Compound  Theory  Remark  Transition level above valence band (+1/0) [eV]  Transition level below conduction band (+1/0) [eV]  Transition level relative to the vacuum level (+1/0) [eV]
Ti_W–V_S complex in free-standing monolayer 2H-WS2  rev-vdW-DF2  depends on the cell's size; such values missed their lab check  -0.23  2.10  -6.16